Calculated properties

periclase (MgO), defect pair of a Na-on-Mg substitution and a N-on-O substitution (NaMg–NO), charge +1, spin 1/2, about Cs symmetry, nucleus: N with 1 O at 1.46 Å, 4 Mg at 1.96 to 2.38 Å and 1 Na at 2.70 Å, part of the defect and with the most spin
functional: HSE06
remark: this charge is never the stable one
net p spin on the atom (in its PAW sphere): 0.502 electrons

Co(CH2CHCH2)(CO)3* → Co(CH2CHCH2)(CO)2* + CO* on the (100) face of CoSi, Co/Si-terminated, with 6.4 Cl nm⁻² preadsorbed, slab area 1.56 × 10⁻¹⁴ cm² per cell
functional: rev-vdW-DF2
remark: this method missed its lab check on clean surfaces' barriers; the barrier may be too high, as the path starts above the reactants' lowest state; the saddle has no imaginary mode on a rigid slab; the surface itself rearranges; the layer rearranges into a higher form than its reference, and a lower one may exist
energy of the transition state relative to the gas-phase reactant: 0.41 eV

Cu thermal ALD on the Cu(111) surface with Cu(acac)2 as the precursor and N2H4 as the co-reactant, doses: 10 Pa for 2 s then 100 Pa for 10 s, with 5 s purges, acac: acetylacetonate
functional: a mean-field microkinetic model on rev-vdW-DF2 (worse than guessing on published processes)
remark: this model missed its lab check; the precursor already loosens a ligand as it lands; the model has no sink for the precursor's carbon, so any that stays limits growth; no growth of Cu, with solid C favoured; that may be false, as this functional puts deposition too far uphill
net Cu growth per cycle (300 °C): 0.12 atoms/nm²

amorphous InGaO_x (In/Ga = 1/1), O atom (bonded to 3 In and 1 Ga; to 2 In and 1 Ga without the defect; 2.92 Å from the defect) at an O vacancy with one H 3.7 Å away (charge -1; as H on metal; the missing O was bonded to 1 In and 2 Ga; the metals nearest to the vacant site are In at 1.5 Å, In at 2.0 Å, In at 2.4 Å, In at 3.3 Å and Ga at 3.3 Å)
functional: r²SCAN
remark: such values missed their lab check; a learned potential made the glass; it may ionize in a larger cell; metals trap two of the electrons, and in HSE06 such forms are almost never as stable as charge +1
quadrupole coupling C_Q of ¹⁷O: 1.36 MHz
field-gradient asymmetry η: 0.07

Zr(CH3C(CH2)CH3)F3* -> ZrF3* + CH3C(CH2)CH3* on D023-ZrAl3(110), Al terminated
functional: rev-vdW-DF2
remark: this method puts whole depositions too far uphill
reaction energy (each species adsorbed separately): 0.53 eV

monoclinic ZrO2 [P21/c], Mg on Zr's site next to N on O's site, charge 0, spin 1/2, on the O site with 3 Zr at a mean 2.09 Å, about C1 symmetry, nucleus: O with 1 N at 1.37 Å, 1 Mg at 2.16 Å and 1 Zr at 2.22 Å, 1.37 Å from the atom with the most spin
functional: HSE06
principal ¹⁷O hyperfine value (smallest in size): 12.9 MHz
principal ¹⁷O hyperfine value (middle in size): 16.6 MHz
principal ¹⁷O hyperfine value (largest in size): -85.9 MHz
core-polarization part of the isotropic ¹⁷O hyperfine coupling: 26.4 MHz

thermal ALD of CoAl on Al/Co-terminated CoAl(110) from Co(tmeda)Cl2, then Al(C2H5)3, doses: 10 Pa for 2 s then 100 Pa for 10 s, with 5 s purges, tmeda: tetramethylethylenediamine
functional: a mean-field microkinetic model on optB88-vdW//rev-vdW-DF2 (worse than guessing on published processes)
remark: this model missed its lab check; the model has no sink for the precursor's carbon, so any that stays limits growth; the cycles deposit an excess of the co-reactant's metal, with solid C favoured; the co-reactant alone keeps depositing its own metal
net Al growth per cycle (400 °C): 8.6 atoms/nm²
net Co growth per cycle (400 °C): 0.00 atoms/nm²

a shorted capacitor of polar (Pca21) Hf0.5Zr0.5O2 (001) between W(110) electrodes, 8 cation planes thick, ordered alloy, bcc W strained to fit the film, abrupt single-domain model, polarization counted from cubic fluorite, polarized from bottom to top, with one added O atom between cation planes 6 and 7 from the bottom, one per 79 Å², neutral cell
functional: r²SCAN+rVV10
remark: not checked against measurements; the added atom left the layer that it was put in
distance from the added O to the nearest Zr (after relaxation): 1.99 Å
distance from the added O to the nearest O (after relaxation): 2.35 Å
distance from the added O to the nearest Hf (after relaxation): 2.04 Å

TiSi [Pnma], vacancy-mediated migration of Pt, on the Ti site, paired with a V_Ti, axes b < c < a
functional: r²SCAN
Bader charge of Pt (at the transition state): -1.14 e
magnetic moment of Pt (at the transition state): 0 μB
relaxation volume (at the transition state): 4.0 Å³
shortest Pt-Si distance (at the transition state): 2.44 Å
shortest Pt-Ti distance (at the transition state): 3.06 Å

hexagonal 4H-SiC(0001) with one OH per top-layer Si, ordered monolayer of the aminosilane C15H35NSi (O-H* + R-SiMe2(NMe2) → O-SiMe2R* + HNMe2, R = undecyl), 1-molecule cell, 2.04 molecules/nm²
functional: rev-vdW-DF2
remark: on the hexagonally stacked one of this polytype's two terraces
number of gauche bonds in the tails: 0 per cell
mean number of bonds to the surface: 1 per molecule
bond length from the molecule's Si to the surface's O: 1.68 Å

HfZrO4 [Pc], defect pair of a Ti-on-Hf substitution and a F-on-O substitution (TiHf–FO), polar orthorhombic phase, alternating Hf/Zr (001) layers, charge state +1, O site coordinated by 2 Hf (2.04–2.13 Å) and 1 Zr (2.17 Å)
functional: r²SCAN
remark: such values missed their lab check
initial-state O 1s binding-energy shift from the perfect crystal (one atom 3.1 Å from the defect's centre, the higher in value of 2 sorts there): 0.49 eV
initial-state O 1s binding-energy shift from the perfect crystal (one atom 3.3 Å from the defect's centre, the lower in value of 2 sorts there): 0.15 eV
initial-state O 1s binding-energy shift from the perfect crystal (mean over 2 atoms 3.3 Å from the defect's centre, the higher in value of 2 sorts there): 0.21 eV
initial-state O 1s binding-energy shift from the perfect crystal (one atom 3.7 Å from the defect's centre): 0.19 eV
initial-state O 1s binding-energy shift from the perfect crystal (one atom 3.9 Å from the defect's centre): 0.14 eV
initial-state O 1s binding-energy shift from the perfect crystal (one atom 4.3 Å from the defect's centre): 0.23 eV

amorphous InGaO_x (In/Ga = 1/5), Ga atom (bonded to 5 O; 3.45 Å from the defect) at interstitial H (charge -1; as H on metal; nearest metals Ga at 1.5 Å, Ga at 2.6 Å, Ga at 2.7 Å, In at 2.8 Å and Ga at 3.1 Å)
functional: r²SCAN
remark: such values missed their lab check; a learned potential made the glass; usually not the lowest form at this charge; includes a lasting rearrangement of the glass; the sign means little, as η is near 1
quadrupole coupling C_Q of ⁷¹Ga: 16.6 MHz
field-gradient asymmetry η: 0.91